| Formula | Space group | Theory | net magnetic moment μ [μB/atom] |
|---|---|---|---|
| Pb2TeO5 | C2/c | r2SCAN meta-GGA | 0.00 |
| Ca5Y2S8 | Immm | r2SCAN meta-GGA | 0.00 |